DFT results

1. Mg5RhCu [C2/m, monoclinic]: DFT (LDA) density of states within about 0.4 eV of the Fermi level 0.401 states/eV per atom
2. CoPdGe4 [R-3m, rhombohedral], point defect Ir(Co), substitution level 1/4: DFT (r2SCAN) density of states within about 0.4 eV of the Fermi level 0.334 states/eV per atom